First-principles data

LaPtGe3 (lanthanum platinum germanide) in P2/m, No. 10
functional: DFT (LDA)
DOS within ~0.4 eV of E_F: 0.351 states/eV per atom

LaMn2BSi2 in P4/mmm, No. 123, substitutional Ga on the B site, 1 of 4 replaced
functional: DFT-PBEsol
DOS within ~0.4 eV of E_F: 0.628 states/eV per atom
spin polarisation in the vicinity of the Fermi level: -13.18 %
total magnetic moment per cell: 4.262 μ_B
maximum site-projected spin moment: 0.815 μ_B

Mo-Al compound Mo5Al3 in I4/mcm, No. 140
functional: PET-MAD-S 1.6 (machine-learned potential)
incompressibility: 194 GPa

In2GaAl2As5 in Imm2, neutral Al-on-In antisite (site 1 of 2), 30-atom cell
functional: DFT (r2SCAN)
calculated maximum bandgap in the neighbourhood of the Fermi energy: 1.102 eV
calculated energy separation between the highest filled and lowest empty states: 1.102 eV